DFT results

Calculations on the gas-phase electron-impact dissociative ionization LaCl2Br + e⁻ → Cl⁺ + LaClBr + 2e⁻ with B2GP-PLYP-D3(BJ)//ωB97X-D3(BJ) (remark: not checked against measurements) yield a thermochemical threshold energy at 0 K of 18.12 eV. Calculations on WCl5 adsorbed on bare Co(0001) (coverage 1.19 per nm², intact) with r2SCAN+rVV10 yield a deformation energy of the surface of 0.27 eV, a deformation energy of the adsorbate of 2.38 eV, an interaction energy of the deformed adsorbate and surface of -6.83 eV, a nonlocal dispersion term of the adsorption energy of -0.92 eV, a zero-point energy change on adsorption of 0.01 eV and a highest harmonic wavenumber of the adsorbate of 344 cm-1. With scalar-relativistic r2SCAN, we obtain for a pair of neutral Se and I atoms in vacuum (lowest electronic state found, spin-unrestricted) an expectation value of S² (0.3 Å apart) of 3.77, an expectation value of S² (0.35 Å apart) of 3.76, an expectation value of S² (0.4 Å apart) of 3.75, an expectation value of S² (0.45 Å apart) of 3.75, an expectation value of S² (0.5 Å apart) of 8.76 and an expectation value of S² (0.6 Å apart) of 8.76. Calculations on an In atom (bonded to 5 O; 3.00 Å from the defect) at interstitial H (charge +1; as a hydroxyl; nearest metals Zn at 2.5 Å, Zn at 2.6 Å, In at 2.7 Å, In at 3.0 Å and Zn at 3.3 Å) in amorphous In-Ga-Zn oxide (In:Ga:Zn = 5:1:6) with DFT (r2SCAN) (remark: such values missed their lab check, which had only other elements; a learned potential made the glass) yield a quadrupole coupling C_Q of ¹¹⁵In of 360 MHz and a field-gradient asymmetry η of 0.75. Calculations on B_Ga in GaInZnO4 (space group R3m) (ordered model, charge +2, B relaxed off the site) with DFT (r2SCAN) yield an on-site force constant of B (softest direction) of 20.4 eV/Å², an on-site force constant of B (intermediate direction) of 26.1 eV/Å² and an on-site force constant of B (stiffest direction) of 30.0 eV/Å². Calculations on helium trapped by the copper vacancy in Al2Cu (space group I4/mcm) with PBEsol on rescaled r2SCAN geometries (remark: not checked against measurements) yield a log10 of the vacancies per host atom needed to trap half of the He (100 °C) of -7.9, a log10 of the vacancies per host atom needed to trap half of the He (400 °C) of -5.1 and a log10 of the vacancies per host atom needed to trap half of the He (800 °C) of -3.7. With HSE06 (partly with r2SCAN force constants) + T-matrix and Boltzmann transport, we obtain for Br_C in 3C-SiC (space group F-43m) (charge +3, no free-carrier scattering, 1e20 defects/cm³, 300 K, relaxation-time approximation) (remark: the same calculation in r2SCAN missed its lab check on dopants that give free carriers; the defect's scattering is probably a little low; may not be converged in the phonon mesh; from a small supercell, whose images affect the defect strongly) a phonon frequency (below which 50% of the heat is carried) of 2.0 THz and a phonon mean free path (below which 50% of the heat is carried) of 2600 nm. Calculations on the N_As–v_As complex in GaAs (charge -1, atom: As with 4 Ga at 2.43 to 2.54 Å, 3.9 Å from the defect) with HSE06 ΔSCF on r2SCAN geometries (remark: such values missed their lab check; one k-point can split like atoms by about 0.3 eV) yield a core-level As 3d binding-energy shift (relative to the perfect crystal) of -0.43 eV. Calculations on a free-standing [2-1-10] NW (diameter 0.84 nm) of NbSi2 (space group P6222) (18 atoms per repeat, as Nb6Si12) with DFT (r2SCAN) (remark: this method missed its lab check on elements' work functions; partly reconstructed from the ideal cut) yield a work function of 4.59 eV. With r2SCAN ΔSCF on HSE06 geometries, we obtain for an added N atom (bonded to 2 H at 1.01 Å and 1 Si at 1.71 Å; 2.7 Å into the amorphous SiO2 from the interface) at a Si dangling bond (backed by three O) with added NH2 (charge 0; 2.7 Å into the amorphous SiO2 from the interface) in a stack of SiO2 on Si(001) (remark: atoms' shifts narrowly missed their lab check; one small model of the interface) a core-level N 1s binding energy (from the valence band maximum of Si, calibrated to one measured line) of 398.90 eV. With DFT (r2SCAN), we obtain for Co migration by the vacancy mechanism in Cu (space group Fm-3m) (on Cu's site, paired with a vacancy of Cu) (remark: not checked against measurements) a migration barrier (in all three dimensions) of 0.83 eV, a top of the highest hop in which the guest moves (above the lowest guest-vacancy pair) of 0.82 eV and a solute-vacancy binding energy (positive if they attract) of 0.01 eV. With PBEsol on HSE06 geometries, we obtain for the F_O–Ge_Si complex in alpha-quartz SiO2 (charge 0, spin 1/2, about C1 symmetry, nucleus: Si with 4 O at 1.61 to 1.62 Å, 2.98 Å from the atom with the most spin) a net spin on the atom (in its Voronoi cell) of 0.003 electrons.